DFT results

Within r2SCAN+rVV10, a-Se$_{0.49}$Sb$_{0.34}$Ge$_{0.17}$ (remark: a learned potential made the glass; this method failed its lab check; its conductivities tend to be low) is found to have a thermal conductivity at 100 K from Allen-Feldman theory of 0.146 W m-1 K-1, a thermal conductivity at 150 K from Allen-Feldman theory of 0.154 W m-1 K-1, a thermal conductivity at 200 K from Allen-Feldman theory of 0.158 W m-1 K-1, a thermal conductivity at 250 K from Allen-Feldman theory of 0.159 W m-1 K-1, a thermal conductivity at 400 K from Allen-Feldman theory of 0.161 W m-1 K-1 and a thermal conductivity at 500 K from Allen-Feldman theory of 0.162 W m-1 K-1.

Within r2SCAN+rVV10, amorphous hafnium yttrium magnesium oxynitride (Y/(Hf+Y+Mg) = 0.2, Mg/(Hf+Y+Mg) = 0.18, N/(N+O) = 0.3) (remark: a learned potential made the glass; this method failed its lab check; its conductivities tend to be low) is found to have a thermal conductivity at 600 K from Allen-Feldman theory of 0.915 W m-1 K-1.

Within r2SCAN+rVV10, a-Al$_{0.51}$Ca$_{0.49}$O$_{1.25}$ (remark: a learned potential made the glass; this method failed its lab check; its conductivities tend to be low) is found to have a thermal conductivity at 100 K from Allen-Feldman theory of 0.530 W m-1 K-1, a thermal conductivity at 150 K from Allen-Feldman theory of 0.746 W m-1 K-1, a thermal conductivity at 200 K from Allen-Feldman theory of 0.887 W m-1 K-1, a thermal conductivity at 250 K from Allen-Feldman theory of 0.981 W m-1 K-1, a thermal conductivity at 400 K from Allen-Feldman theory of 1.13 W m-1 K-1 and a thermal conductivity at 500 K from Allen-Feldman theory of 1.17 W m-1 K-1.

amorphous aluminum oxynitride (N/(N+O) = 0.43) was studied in r2SCAN+rVV10 (remark: a learned potential made the glass; this method failed its lab check; its conductivities tend to be low), where its thermal conductivity at 600 K from Allen-Feldman theory equals 1.98 W m-1 K-1.

a-Zr$_{0.45}$Ti$_{0.27}$Ta$_{0.21}$Lu$_{0.07}$O$_{2.07}$ was studied in r2SCAN+rVV10 (remark: a learned potential made the glass; this method failed its lab check; its conductivities tend to be low), where its thermal conductivity at 100 K from Allen-Feldman theory equals 0.443 W m-1 K-1, its thermal conductivity at 150 K from Allen-Feldman theory equals 0.635 W m-1 K-1, its thermal conductivity at 200 K from Allen-Feldman theory equals 0.778 W m-1 K-1, its thermal conductivity at 250 K from Allen-Feldman theory equals 0.880 W m-1 K-1, its thermal conductivity at 400 K from Allen-Feldman theory equals 1.05 W m-1 K-1 and its thermal conductivity at 500 K from Allen-Feldman theory equals 1.10 W m-1 K-1.

Within r2SCAN+rVV10, amorphous Ag25Se75 (remark: a learned potential made the glass; this method failed its lab check; its conductivities tend to be low) is found to have a thermal conductivity at 600 K from Allen-Feldman theory of 0.194 W m-1 K-1.

Within r2SCAN+rVV10, amorphous Sn8Se92 (remark: a learned potential made the glass; this method failed its lab check; its conductivities tend to be low) is found to have a thermal conductivity at 600 K from Allen-Feldman theory of 0.133 W m-1 K-1.

Within r2SCAN+rVV10, a-S$_{0.5}$Te$_{0.42}$Ge$_{0.08}$ (remark: a learned potential made the glass; this method failed its lab check; its conductivities tend to be low) is found to have a thermal conductivity at 600 K from Allen-Feldman theory of 0.142 W m-1 K-1.

a-Hf$_{0.53}$W$_{0.28}$Ge$_{0.12}$Ti$_{0.07}$O$_{2.28}$ was studied in r2SCAN+rVV10 (remark: a learned potential made the glass; the cells have voids; this method failed its lab check; its conductivities tend to be low), where its thermal conductivity at 600 K from Allen-Feldman theory equals 0.716 W m-1 K-1.

Within r2SCAN+rVV10, a-Hf$_{0.58}$Si$_{0.24}$La$_{0.18}$O$_{1.91}$ (remark: a learned potential made the glass; this method failed its lab check; its conductivities tend to be low) is found to have a thermal conductivity at 600 K from Allen-Feldman theory of 0.812 W m-1 K-1.

a-Hf$_{0.49}$Zr$_{0.29}$Al$_{0.22}$O$_{1.89}$ was studied in r2SCAN+rVV10 (remark: a learned potential made the glass; this method failed its lab check; its conductivities tend to be low), where its thermal conductivity at 600 K from Allen-Feldman theory equals 1.05 W m-1 K-1.

Within r2SCAN+rVV10, a-Zn$_{0.54}$Ga$_{0.46}$O$_{1.23}$ (remark: a learned potential made the glass; this method failed its lab check; its conductivities tend to be low) is found to have a thermal conductivity at 100 K from Allen-Feldman theory of 0.465 W m-1 K-1, a thermal conductivity at 150 K from Allen-Feldman theory of 0.594 W m-1 K-1, a thermal conductivity at 200 K from Allen-Feldman theory of 0.677 W m-1 K-1, a thermal conductivity at 250 K from Allen-Feldman theory of 0.733 W m-1 K-1, a thermal conductivity at 400 K from Allen-Feldman theory of 0.819 W m-1 K-1 and a thermal conductivity at 500 K from Allen-Feldman theory of 0.845 W m-1 K-1.